DFT results

According to HSE06, tetragonal Ba4TiBi4 (space group P4_2/nmc) has a calculated min. direct gap of 1.01 eV and a calculated band gap in the presence of spin-orbit coupling of 0.55 eV.

According to HSE06, CaGe2O5 (space group P-1) has a calculated min. direct gap of 4.64 eV, a calculated band gap in the presence of spin-orbit coupling of 4.61 eV, a crystallographic density Dx of 4.82 g/cm3 and an energy above the convex hull of competing phases of 3 meV/atom. Experimentally, CaGe2O5 (phase not stated) has a density of 4.86 g/cm³.

At the r2SCAN level, triclinic PtSc2S4 (space group P-1) shows a calculated min. direct gap of 0.62 eV.

According to HSE06, monoclinic NaGdI4 (space group P2/c) has a calculated min. direct gap of 3.98 eV.